Calculated properties

| formula | case | method | remark | incorporation energy (negative if favourable) [eV] |
|---|---|---|---|---|
| clean Si(001)-2×1, strained by +3.0% in its plane | reaction Sb (adatom) + Si (top layer) → Sb (top layer) + Si (adatom) (incorporation of an adatom), 2.51 nm² cell | RPBE//r2SCAN+rVV10 | not checked against measurements; a bare dimer is flat rather than buckled in some state; on this stretched face a flat dimer may be lower | -0.06 |